Calculated properties

We ran HSE06 on Co2MnSn (space group Fm-3m) and found that its calculated band gap Eg is 0.00 eV.

When Ba₂PbSrTe₄ (space group P2/m, No. 10) is calculated with LDA (remark: doubtful), the effective mass of electrons is 0.41 m_e.

When ordered Cs₁.₅Rb₀.₅S (space group P4̄m2, No. 115) is calculated with MS2, the mean atomic volume is 43.5 Å³/atom.

When Hf₂S₂Se₄Zr (space group C2/m, No. 12) is calculated with optB88-vdW (remark: doubtful: it includes the strain energy of another functional's geometry), the formation energy is -1.52 eV per atom.